- TiAlN2 [I41/amd], Si migration by the vacancy mechanism, an ordered alloy, on N's site, paired with a vacancy of N: PBEsol on r2SCAN geometries (remark: not checked against measurements; activation energies built on it missed their lab check) migration barrier (in all three dimensions) 3.09 eV, top of the highest hop in which the guest moves (above the lowest guest-vacancy pair) 1.22 eV
- beta-gallium(III) oxide, vacancy-assisted diffusion of substitutional C on O sites, path: the lowest for long-range travel along one line, charge 0: GGA-PBEsol (remark: not checked against measurements) migration barrier 2.57 eV
- dinickel silicide [Pnma], substitutional Ni on the Si sublattice paired with a single Si vacancy: r²SCAN (remark: this method missed its lab check on diffusion in compounds; uses lower magnetic states in which it wasn't relaxed) migration barrier (along b) 1.13 eV, activation energy of diffusion, formation plus migration (along b, stoichiometric crystal at 300 °C) 3.00 eV, migration barrier counted from the lowest metastable state on its path (along b) 1.08 eV
- silicon, migration of the H interstitial, path: the lowest for long-range travel, charge -1: r²SCAN migration barrier 0.40 eV
- tungsten carbide [P-6m2], migration of the Na interstitial: PBEsol on r2SCAN geometries (remark: not checked against measurements) migration barrier (along [001]) 1.74 eV, migration barrier (in all three dimensions) 1.74 eV, solution energy at the highest saddle (against bulk Na) 13.36 eV
- HZO [Pc], migration of the Pd interstitial, an ordered alloy, path: the lowest for long-range travel along one line, charge +2: GGA-PBEsol (remark: not checked against measurements) migration barrier 1.99 eV
- molybdenum, migration of the N interstitial, path: the lowest for long-range travel: r²SCAN migration barrier 0.77 eV
- tungsten disilicide [I4/mmm], vacancy-mediated Na diffusion, on Si's site, paired with a vacancy of Si: RPBE on r2SCAN geometries (remark: not checked against measurements; activation energies built on it missed their lab check) migration barrier (within the (001) plane) 0.96 eV, upper bound on the migration barrier (in all three dimensions) 1.70 eV, top of the highest hop in which the guest moves (above the lowest guest-vacancy pair) 0.22 eV
- hexagonal lanthana, migration of the C interstitial, path: the lowest for long-range travel within one plane, charge -2: r²SCAN (remark: not checked against measurements) migration barrier 1.95 eV
- iridium oxide [P4₂/mnm], migration of the Ru interstitial: RPBE on r2SCAN geometries (remark: not checked against measurements) migration barrier (along [001]) 0.08 eV, migration barrier (in all three dimensions) 1.38 eV, solution energy at the highest saddle (against bulk Ru) 4.84 eV
- titanium disilicide [Fddd], migration of the Co interstitial, axes a < b < c: optB86b-vdW on r2SCAN geometries (remark: not checked against measurements) migration barrier (in all three dimensions) 1.94 eV, solution energy at the highest saddle (against bulk Co) 2.53 eV
- rock-salt TiC [Fm-3m], He migration by the interstitial mechanism, path: the lowest for long-range travel: GGA-PBEsol (remark: not checked against measurements) migration barrier 0.38 eV, migration volume (positive if pressure raises the barrier) 1.0 Å³, slope of the migration barrier with tensile biaxial strain in the (001) plane (minimum over orientations) -154 meV/%, slope of the migration barrier with tensile biaxial strain in the (001) plane (maximum over orientations) 36 meV/%, slope of the migration barrier with tensile strain under uniaxial stress along [100] (minimum over orientations) -63 meV/%, slope of the migration barrier with tensile strain under uniaxial stress along [100] (maximum over orientations) 92 meV/%
- ScAl [Pm-3m], Al vacancy defect (Vac_Al): r²SCAN (remark: this method missed its lab check on diffusion in compounds) migration barrier 2.03 eV, activation energy of diffusion, formation plus migration (stoichiometric crystal at 300 °C) 2.97 eV
- surface vacancy on fcc Cu(110), in a larger cell of 160 sites, ideal cut: GGA-PBEsol (remark: the same calculation in r2SCAN missed its lab check on pure metals' adatoms) migration barrier (along [-110]) 0.65 eV, migration barrier (across [-110]) 0.89 eV
- the Si vacancy on Sc/Si-terminated CrB-type ScSi(010), ideal cut, lowest-energy termination: r²SCAN (remark: this method missed its lab check on pure metals' adatoms; uses lower magnetic states in which it wasn't relaxed) migration barrier (along [001]) 2.74 eV, activation energy of diffusion, formation plus migration (along [001], stoichiometric crystal at 300 °C) 4.57 eV, migration barrier (across [001]) 3.17 eV, activation energy of diffusion, formation plus migration (across [001], stoichiometric crystal at 300 °C) 5.00 eV
- Ru₂Al₃ [I4/mmm], substitutional Al on the Ru sublattice paired with a single Ru vacancy: RPBE (remark: the same calculation in r2SCAN missed its lab check on diffusion in compounds; uses lower magnetic states in which it wasn't relaxed) migration barrier (in the basal plane) 2.24 eV, activation energy of diffusion, formation plus migration (in the basal plane, stoichiometric crystal at 300 °C) 5.58 eV, migration barrier counted from the lowest metastable state on its path (in the basal plane) 1.23 eV, migration barrier (along c) 2.84 eV, activation energy of diffusion, formation plus migration (along c, stoichiometric crystal at 300 °C) 6.18 eV
- nickel monoaluminide [Pm-3m], vacancy-mediated Mg diffusion, on Al's site, paired with a vacancy of Al: RPBE on r2SCAN geometries (remark: not checked against measurements; an upper bound; activation energies built on it missed their lab check) migration barrier (in all three dimensions) 1.79 eV, top of the highest hop in which the guest moves (above the lowest guest-vacancy pair) 1.41 eV
- diffusion of the interstitial O along the Σ3 (112)[1-10] symmetric tilt grain boundary in L12 Al3Sc: GGA-PBEsol (remark: not checked against measurements) migration barrier (along [1-10]) 1.21 eV, migration barrier (along [11-1]) 1.57 eV, migration barrier in the easiest direction minus the bulk's 0.78 eV, migration barrier in the easiest direction minus the bulk's, plus the segregation energy -0.34 eV
- Ir self-interstitial diffusion along the Σ3 (112)[1-10] symmetric tilt GB in CsCl-type IrAl: r²SCAN (remark: not checked against measurements) migration barrier (along [1-10]) 1.07 eV, migration barrier (along [11-1]) 1.46 eV, migration barrier in the easiest direction minus the bulk's 0.42 eV, migration barrier in the easiest direction minus the bulk's, plus the segregation energy -2.53 eV
- NiSi [Pnma], Mn migration by the interstitial mechanism, axes b < a < c: PBEsol on r2SCAN geometries (remark: not checked against measurements) migration barrier (along [010]) 2.57 eV, migration barrier (within the (100) plane) 3.16 eV, upper bound on the migration barrier (in all three dimensions) 3.16 eV, solution energy at the highest saddle (against bulk Mn) 3.72 eV, energy of the true interstitial above the lowest form, where it takes a host atom's site 1.24 eV, migration barrier as a true interstitial, never resting on a host atom's site 1.91 eV
- diffusion of the Ni self-interstitial along the Σ3 (111)[1-10] symmetric tilt grain boundary in fluorite NiSi2: GGA-PBEsol (remark: not checked against measurements) migration barrier (along [1-10]) 0.68 eV, migration barrier (along [11-2]) 0.68 eV
- Al vacancy on the Al-terminated (111) surface of CsCl-type RhAl, ideal cut, lowest-energy termination: GGA-PBEsol (remark: the same calculation in r2SCAN missed its lab check on pure metals' adatoms; this ideal face wouldn't be stable in equilibrium) migration barrier 1.48 eV, activation energy of diffusion, formation plus migration (stoichiometric crystal at 300 °C) 2.18 eV
- ruthenium [P6₃/mmc], vacancy-mediated Ti diffusion, on Ru's site, paired with a vacancy of Ru: optB86b-vdW on r2SCAN geometries (remark: not checked against measurements) migration barrier (in all three dimensions) 2.20 eV, top of the highest hop in which the guest moves (above the lowest guest-vacancy pair) 0.70 eV, solute-vacancy binding energy (positive if they attract) 0.10 eV
- zirconium nitride [Fm-3m], vacancy-mediated Na diffusion, on Zr's site, paired with a vacancy of Zr: PBEsol on r2SCAN geometries (remark: not checked against measurements; activation energies built on it missed their lab check) migration barrier (in all three dimensions) 3.99 eV, top of the highest hop in which the guest moves (above the lowest guest-vacancy pair) 2.29 eV